zinc-blende AlP (F$\bar{4}$3m), biaxial ε$_{∥}$ = +1.6%, (110) plane by GGA-PBE → density 2.255 g/cm³, mean distance to the nearest neighbour 2.393 Å, shortest distance from Al to its first shell of neighbours 2.393 Å, longest distance from Al to its first shell of neighbours 2.412 Å, strain normal to the (110) plane -0.903 % [lab value: unstrained AlP (cubic, F-43m): density 2.4 g/cm³ (300 K)]